Computed values

α-cristobalite SiO2(101) surface with 4.9 single silanols/nm², etch step (*O)ZrF3 + HF(g) → *OH + ZrF4(g) (HF breaking the last Zr-O back bond; once the site has reacted with 2 HF; Zr in place of the reacting Si atom; the site also has a dative bond to *OH), 1.63 nm² supercell by HSE06-D3(BJ)//r2SCAN+rVV10 (remark: not checked against measurements) => energy change on adsorption of the intact reactant (negative if bound) -0.55 eV, overall reaction energy (isolated reactants to isolated products) 0.95 eV, rxn energy (sep. reactants → sep. products, best site found) 0.84 eV, reaction energy from separated reactants to adsorbed products -0.67 eV, E_des of the gaseous product 1.62 eV
Ge(110) with a single hydrogen atom chemisorbed on each first-layer germanium atom, etch step (*Ge)(*GeH)2Ge• + CH3F(g) → (*Ge)(*GeH)2GeF + CH3(g) (the dangling bond taking F from CH3F), 1.36 nm² supercell by rev-vdW-DF2//r2SCAN+rVV10 (remark: not checked against measurements) => energy change on adsorption of the intact reactant (negative if bound) -0.17 eV, overall reaction energy (isolated reactants to isolated products) 0.18 eV, reaction energy from separated reactants to adsorbed products 0.04 eV, E_des of the gaseous product 0.14 eV